Simulation summary

Q: What does LDA give for marcasite-type iron diselenide (-1.5% uniaxial strain along [001]) (remark: doubtful)?
A: The energy relative to the unstrained structure is 2.610 meV/atom and the σ (uniaxial, tension positive) is -3.523 GPa.

Task: estimate the PBE result for Ga6AlSb7 (R3m) (+0.8% uniaxial strain along [0001]).
Answer: energy relative to the unstrained structure 0.458 meV/atom and σ (uniaxial, tension positive) 0.687 GPa